Computed values

## the second transition state in the aqueous oxidation of the Si-Si bond of Si(SiH3)(NH2)(OH)-SiH3 (a cluster model of silicon with nitrogen) by H2O2, 3 further explicit waters, etchant at 1 mol/L, multistep oxidation; at this point: Si-O forms, Si-Si breaks, O-O breaks and H transfer
ωB97M-V/SMD//B3LYP-D4 results
Si-Si Wiberg bond order (bond to the leaving group): 0.63
intrinsic atomic orbital charge on the central Si: 1.14 e
intrinsic atomic orbital charge on the leaving Si: 0.37 e

## first transition state in the aqueous oxidation of the Si-Si bond of Si(SiH3)2(OH)-SiH3 (a cluster model of silicon) by H2O2, 2 further explicit waters, etchant at 1 mol/L, multistep oxidation; at this point: Si-O forms and 2 H transfers
ωB97M-V/SMD//B3LYP-D4 results
Si-Si Wiberg bond order (bond to the leaving group): 0.91
intrinsic atomic orbital charge on the central Si: 0.69 e
intrinsic atomic orbital charge on the leaving Si: 0.32 e
Si-O Wiberg bond order (forming bond): 0.41

## first intermediate in the aqueous cleavage of the Si-Si bond of Si(OH)3-SiH3 (a cluster model of silicon) by water, 3 further explicit waters, in pure water, associative path; at this point: adduct
ωB97M-V/SMD//B3LYP-D4 results
Si-Si Wiberg bond order (bond to the leaving group): 0.89
intrinsic atomic orbital charge on the central Si: 1.52 e
intrinsic atomic orbital charge on the leaving Si: 0.29 e

## the second transition state in the aqueous oxidation of the Si-Si bond of SiH2(OH)-SiH(SiH3)2 (a cluster model of silicon) by H2O2, 3 further explicit waters, etchant at 1 mol/L, multistep oxidation; at this point: 2 H transfers
ωB97M-V/SMD//B3LYP-D4 results
Si-Si Wiberg bond order (bond to the leaving group): 0.92
intrinsic atomic orbital charge on the central Si: 0.88 e
intrinsic atomic orbital charge on the leaving Si: -0.04 e

## first transition state in the aqueous cleavage of the Si-Si bond of Si(SiH3)2F-SiH3 (a cluster model of silicon) by OH⁻, 3 further explicit waters, etchant at 1 mol/L, associative path; at this point: Si-O forms and H transfer
ωB97M-V/SMD//B3LYP-D4 results
Si-Si Wiberg bond order (bond to the leaving group): 0.97
intrinsic atomic orbital charge on the central Si: 0.55 e
intrinsic atomic orbital charge on the leaving Si: 0.39 e
Si-O Wiberg bond order (forming bond): 0.20

## intermediate in the aqueous oxidation of the Si-Si bond of SiF2-Si on an edge of a ten-atom cage cut from silicon and capped with H, as on a (100) face (a cluster model of silicon) by HO2⁻, 3 further explicit waters, etchant at 1 mol/L, multistep oxidation; at this point: adduct
ωB97M-V/SMD//B3LYP-D4 results
Si-Si Wiberg bond order (bond to the leaving group): 0.88
intrinsic atomic orbital charge on the central Si: 1.25 e
intrinsic atomic orbital charge on the leaving Si: -0.04 e
Si-O Wiberg bond order (new bond): 0.52

## second intermediate in the aqueous cleavage of the Si-Si bond of SiH(SiH3)2-SiH3 (a cluster model of silicon) by OH⁻, 3 further explicit waters, etchant at 1 mol/L, associative path; at this point: with the bond broken and a new group on the center
ωB97M-V/SMD//B3LYP-D4 results
Si-Si Wiberg bond order (bond to the leaving group): 0.03
intrinsic atomic orbital charge on the central Si: 0.65 e
intrinsic atomic orbital charge on the leaving Si: -0.22 e
Si-O Wiberg bond order (new bond): 0.74

## second transition state in the aqueous cleavage of the Si-Si bond of Si(OH)-Si under the dimer of a nine-atom cage cut from Si(100) and capped with H (a cluster model of silicon) by HF, 3 further explicit waters, etchant at 1 mol/L, associative path; at this point: Si-Si breaks
ωB97M-V/SMD//B3LYP-D4 results
Si-Si Wiberg bond order (bond to the leaving group): 0.14
intrinsic atomic orbital charge on the central Si: 1.07 e
intrinsic atomic orbital charge on the leaving Si: -0.31 e

## first intermediate in the aqueous cleavage of the Si-Si bond of Si(OSiH3)2(SiH3)-SiH3 (a cluster model of silicon under its native oxide) by OH⁻, 3 further explicit waters, etchant at 1 mol/L, associative path; at this point: adduct
ωB97M-V/SMD//B3LYP-D4 results
Si-Si Wiberg bond order (bond to the leaving group): 0.90
intrinsic atomic orbital charge on the central Si: 1.10 e
intrinsic atomic orbital charge on the leaving Si: 0.29 e

## first transition state in the aqueous cleavage of the Si-Si bond of Si(SiH3)2(OH)-SiH3 (a cluster model of silicon) by HF with H3O⁺, 3 further explicit waters, etchant at 1 mol/L, its parts already together, associative path; at this point: Si-F forms and 3 H transfers
ωB97M-V/SMD//B3LYP-D4 results
Si-Si Wiberg bond order (bond to the leaving group): 0.88
intrinsic atomic orbital charge on the central Si: 0.62 e
intrinsic atomic orbital charge on the leaving Si: 0.23 e
Si-F Wiberg bond order (forming bond): 0.23

## second transition state in the aqueous oxidation of the Si-Si bond of Si(OH)2F-SiH3 (a cluster model of silicon) by H2O2, 3 further explicit waters, etchant at 1 mol/L, multistep oxidation; at this point: Si-O forms, Si-Si breaks, O-O breaks and H transfer
ωB97M-V/SMD//B3LYP-D4 results
Si-Si Wiberg bond order (bond to the leaving group): 0.65
intrinsic atomic orbital charge on the central Si: 1.67 e
intrinsic atomic orbital charge on the leaving Si: 0.32 e

## second transition state in the aqueous oxidation of the Si-Si bond of SiF-Si at a corner of a ten-atom cage cut from silicon and capped with H, as on a (111) face (a cluster model of silicon) by H2O2, 3 further explicit waters, etchant at 1 mol/L, multistep oxidation; at this point: Si-O forms, Si-Si breaks, O-O breaks and 2 H transfers
ωB97M-V/SMD//B3LYP-D4 results
Si-Si Wiberg bond order (bond to the leaving group): 0.68
intrinsic atomic orbital charge on the central Si: 0.80 e
intrinsic atomic orbital charge on the leaving Si: 0.14 e